With WC, we obtain for LiY2Pt (Fm-3m) a mean density of states in a window of roughly ±0.2 eV centred on EF of 0.773 states/eV per atom and a mean Fermi speed of 3.163 10⁵ m/s. Calculations on Sr2Hg4TlIn (R-3m) (-1.2% strain applied along the [0001] axis) with LDA yield a mean density of states in a window of roughly ±0.2 eV centred on EF of 0.481 states/eV per atom. With GGA-PBE, we obtain for PbSiGe2 (P-4m2) (with the lattice vectors of SnSiGe2) (remark: doubtful) a mean density of states in a window of roughly ±0.2 eV centred on EF of 0.076 states/eV per atom. Calculations on GaBNAs (R3m) (under an applied pressure of 2 GPa) with r²SCAN yield a mean density of states in a window of roughly ±0.2 eV centred on EF of 0.125 states/eV per atom. With GGA-PBE, we obtain for Li3Mg5 (P3m1) a mean density of states in a window of roughly ±0.2 eV centred on EF of 0.418 states/eV per atom. With LDA, we obtain for TaNbN (Cm) (+1.6% isotropic strain within the (001) plane) a mean density of states in a window of roughly ±0.2 eV centred on EF of 0.391 states/eV per atom. With GGA-PBE, we obtain for Mo3Fe3GaGe (Pm) a mean density of states in a window of roughly ±0.2 eV centred on EF of 0.703 states/eV per atom, a spin polarization around the Fermi energy of -0.46 % and a maximum spin magnetic moment on a single atom of 2.184 μB. Calculations on ZrVW (Imma) (+2.4% isotropic strain within the (010) plane) with rSCAN yield a mean density of states in a window of roughly ±0.2 eV centred on EF of 1.240 states/eV per atom. Calculations on NbMoO5 (I4mm) with LDA yield a mean density of states in a window of roughly ±0.2 eV centred on EF of 0.285 states/eV per atom. Calculations on MnCoNi (P3m1) (+1.5% isotropic strain within the (0001) plane) with WC yield a mean density of states in a window of roughly ±0.2 eV centred on EF of 1.535 states/eV per atom, a mean Fermi speed of 2.546 10⁵ m/s, a spin polarization around the Fermi energy of 2.99 % and a maximum spin magnetic moment on a single atom of 0.757 μB. Calculations on HfTiSi4 (Amm2) (-2.4% biaxial strain in the (010) plane) with GGA-PBE yield a mean density of states in a window of roughly ±0.2 eV centred on EF of 0.256 states/eV per atom, a strain energy Es of 14.32 meV atom⁻¹ and an average of the two in-plane principal stresses (tension taken as positive) of -6.196 GPa. With WC, we obtain for Ba2RuSnO6 (Fm-3m) a mean density of states in a window of roughly ±0.2 eV centred on EF of 0.451 states/eV per atom, a spin polarization around the Fermi energy of -90.32 % and a maximum spin magnetic moment on a single atom of 1.403 μB. With WC, we obtain for CuAl3 (P4/mmm) a mean density of states in a window of roughly ±0.2 eV centred on EF of 0.295 states/eV per atom and a mean Fermi speed of 11.12 10⁵ m/s. Calculations on ZrCuPb (P63/mmc) with PW91 yield a mean density of states in a window of roughly ±0.2 eV centred on EF of 0.399 states/eV per atom. Calculations on IrCoAl2 (P4/mmm) (+2% uniaxial strain along [110]) with WC yield a mean density of states in a window of roughly ±0.2 eV centred on EF of 0.314 states/eV per atom, a mean Fermi speed of 3.963 10⁵ m/s, a spin polarization around the Fermi energy of 15.49 % and a maximum spin magnetic moment on a single atom of 0.288 μB. Calculations on FeB-type YPt (+2.4% strain along [001], no Poisson relaxation) with GGA-PBEsol yield a mean density of states in a window of roughly ±0.2 eV centred on EF of 0.603 states/eV per atom, a strain energy Es of 6.125 meV atom⁻¹ and a σ (uniaxial, tension positive) of 3.829 GPa. Calculations on PbZnSSe (Amm2) with rev-vdW-DF2 yield a mean density of states in a window of roughly ±0.2 eV centred on EF of 0.287 states/eV per atom and a mean Fermi speed of 3.593 10⁵ m/s. Calculations on MoAlB MAB phase with SCAN yield a mean density of states in a window of roughly ±0.2 eV centred on EF of 0.211 states/eV per atom. With GGA-PBEsol, we obtain for Cu3Al5 (Pm) (+2% strain applied along the [100] axis) a mean density of states in a window of roughly ±0.2 eV centred on EF of 0.316 states/eV per atom. With GGA-PBE, we obtain for HfMoS4 (Pm) a mean density of states in a window of roughly ±0.2 eV centred on EF of 0.531 states/eV per atom. With GGA-PBEsol, we obtain for eta-Cu2In (P63/mmc) a mean density of states in a window of roughly ±0.2 eV centred on EF of 0.196 states/eV per atom. With GGA-PBE, we obtain for YRu3Si2 (P6/mmm) (remark: doubtful) a mean density of states in a window of roughly ±0.2 eV centred on EF of 0.805 states/eV per atom. With PBE+D3(BJ)-ATM+SOC, we obtain for ordered Hf0.5Ti0.5Si (Pmn21) (-2.25% isotropic strain within the (001) plane) a mean density of states in a window of roughly ±0.2 eV centred on EF of 0.282 states/eV per atom. Calculations on SmNiFeGa2 (I-4m2) with GGA-PBEsol (remark: not the ground state) yield a mean density of states in a window of roughly ±0.2 eV centred on EF of 2.415 states/eV per atom, a spin polarization around the Fermi energy of 48.84 % and a maximum spin magnetic moment on a single atom of 5.353 μB. Calculations on Ag5CuSn2 (Pmm2) (-1.5% strain applied along the [100] axis) with GGA-PBE yield a mean density of states in a window of roughly ±0.2 eV centred on EF of 0.275 states/eV per atom. Calculations on ordered LaNiGa1.5Al0.5 (Amm2) (+1.5% isotropic strain within the (010) plane) with r²SCAN+rVV10 yield a mean density of states in a window of roughly ±0.2 eV centred on EF of 0.632 states/eV per atom, a strain energy Es of 5.002 meV atom⁻¹ and an average of the two in-plane principal stresses (tension taken as positive) of 2.753 GPa. Calculations on Mo (molybdenum) with WC yield a mean density of states in a window of roughly ±0.2 eV centred on EF of 0.626 states/eV per atom and a mean Fermi speed of 7.834 10⁵ m/s. With LDA, we obtain for ordered In0.75Al0.25Sb0.75As0.25 (Pmmm) (+1.6% strain applied along the [100] axis) a mean density of states in a window of roughly ±0.2 eV centred on EF of 0.564 states/eV per atom. With GGA-PBEsol, we obtain for InPt2 (Fd-3m) a mean density of states in a window of roughly ±0.2 eV centred on EF of 0.810 states/eV per atom. Calculations on a sheet of TaMoSeTe3 (uniaxially strained in-plane by +0.5%, normal to a shortest lattice vector) with rev-vdW-DF2 yield a mean density of states in a window of roughly ±0.2 eV centred on EF of 0.761 states/eV per atom, a strain energy Es of 0.208 meV atom⁻¹ and an in-plane uniaxial stress (+ tensile, − compressive) of 0.376 N/m. With GGA-PBEsol, we obtain for TaV2MoS6 (R3) (remark: not the ground state) a mean density of states in a window of roughly ±0.2 eV centred on EF of 0.628 states/eV per atom, a spin polarization around the Fermi energy of 47.38 % and a maximum spin magnetic moment on a single atom of 1.364 μB. Calculations on AsNiSe3 (C2/m) (under an applied pressure of 4.5 GPa) with rVV10 yield a mean density of states in a window of roughly ±0.2 eV centred on EF of 0.581 states/eV per atom.